DFT results

We ran PBEsol on a cluster of 3 Co atoms on the clean Ti termination of TiN(111) (putative global minimum, unreacted with the surface) (remark: the same calculation in r2SCAN+rVV10 missed its lab check; includes a change of the slab's own moment; the program warned about an electronic state; the slab's magnetism may be an artefact; its magnetic state differs between methods) and found that its binding energy per atom against isolated adatoms (positive if bound) is 0.14 eV and its energy to detach one atom as an isolated adatom is 0.30 eV.
When a cluster of 3 In atoms on the 2×1-reconstructed Si(100) surface with one H adsorbed on each dimer atom (putative global minimum, unreacted with the surface) is calculated with r2SCAN+rVV10 (remark: this method missed its lab check; rests on an intact structure that is metastable against reacting with the surface; the flat form isn't level), the binding energy per atom against isolated adatoms (positive if bound) is 0.42 eV, the energy to detach one atom as an isolated adatom is 0.70 eV and the binding energy per atom against free atoms (positive if bound) is 1.51 eV.